Calculated properties

- Al3PAs2 (Cmc2_1): HSE06@PBE calculated smallest direct gap 2.724 eV
- chromium orthoniobate (Cmcm): GGA-PBE energy of formation -2.31 eV/atom
- Cu2InGaSe4 (I-4), +4.5% uniaxial strain along [001]: HSE03 calculated band gap 0.71 eV
- ordered Cs0.5Rb0.5Cl4 (Pc), -1.5% biaxial strain in the (100) plane: MACE-MPA-0 (machine-learned potential) volume 34.7 Å³/atom
- KCo2In9 (P6/mmm): GGA-PBEsol density of states within about 0.4 eV of the Fermi level 0.318 states/eV per atom
- thiospinel CuNi2S4: WC density of states within about 0.4 eV of the Fermi level 0.592 states/eV per atom
- stannic oxide (P6_222): GGA-PBE (remark: doubtful: it includes the strain energy of another functional's geometry) energy of formation -1.19 eV/atom; vs measured: SnO2 (tetragonal, P42/mnm): formation enthalpy -577.63 kJ/mol (298 K)
- Hf2Ti3NbN6 (C2/m), -1% biaxial strain in the (001) plane: PET-MAD-S 1.6 (machine-learned potential) volume 10.3 Å³/atom
- RuFe3C4 (R3): PET-OMat-S (machine-learned potential) bulk modulus 200 GPa
- Cs2RbInF6 (Fm-3m): GGA-PBEsol calculated smallest direct gap 5.668 eV
- NbWSe4, sheet, +1% biaxial strain in its plane: r²SCAN work function 5.52 eV
- RuCuAl4 (P4/mmm): PET-OMAD-S (machine-learned potential) bulk modulus 110 GPa
- ordered GaSe0.5S0.5 (P-3m1): PBE+D3(BJ) lowest optical phonon at the zone centre (negative if imaginary) 23.64 cm⁻¹
- PtAg (Pm-3m): PET-OMat-S (machine-learned potential) energy relative to the P63/mmc structure 214.0 meV/atom
- HfSnTe4 (I-4): GGA-PBEsol (remark: doubtful: the gap is so narrow that the bands may be inverted) hole mass (harmonic mean over directions) 0.475 m_e
- PbCaZr2O6 (P4/mmm): LAK (remark: doubtful) hole mass (harmonic mean over directions) 1.855 m_e